BEEF-vdW gives Al3 Nb2 Pt1 (space group Cmmm) an average DOS within approximately ±0.2 eV of the Fermi level of 0.328 states/eV per atom.